Calculated properties

clean cation-polar (A) InP(111)-2×2 surface, reaction SiH4(g) → SiH3* + H* (dissociative adsorption; SiH3 goes to the P atom and H to the In atom) at two bonded surface atoms (bare In and bare P), surface supercell of 1.80 nm²; transition-state theory on ωB97M-V//r2SCAN+rVV10 (remark: r2SCAN+rVV10 missed its lab check on barriers); log10 r (r in s⁻¹ per free site), from the gas phase at 1 Torr and 400 °C -4.3; log10 r (r in s⁻¹ per free site), from the gas phase at 1 Torr and 550 °C -2.9; log10 r (r in s⁻¹ per free site), from the gas phase at 1 Torr and 700 °C -1.9; lg(k/s⁻¹), adsorbed state → TS, at 400 °C 2.7; lg(k/s⁻¹), adsorbed state → TS, at 550 °C 4.2